First-principles data

CaGe2P2 in R-3m, +1.6% biaxial strain in the (0001) plane by r²SCAN => volume 21.1 Å³/atom
Cu3Bi in I4/mmm by PET-OMat-S (machine-learned potential) => volume 16.2 Å³/atom